Simulation summary

| compound | case | method | remark | result |
|---|---|---|---|---|
| gaseous Ti(NHMe)(OMe)3 | name: trimethoxo(methylamido)titanium | binary-encounter-Bethe (BEB) theory on Hartree-Fock orbitals with an ωB97M-V threshold | not checked against measurements; Hartree-Fock's electronic state may differ from DFT's | peak total electron-impact ionisation cross-section 21.1 Å²; electron energy at which the ionization cross section peaks 84 eV |
| AlN(0001) with 0.75 ML NH2 + 0.25 ML NH3 on the surface Al atoms | tetraisopropoxohafnium adsorbed, 1.00 nm² surface unit cell, gas-phase pressure of 10 Pa | transition-state theory on optB88-vdW//r2SCAN+rVV10 | not checked against measurements; crowded by its periodic images; the polar slab has an unscreened field | log10 of the fractional coverage of physisorbed or chemisorbed intact molecules in equilibrium with the gas at 250 °C, not counting reactions -2.0 |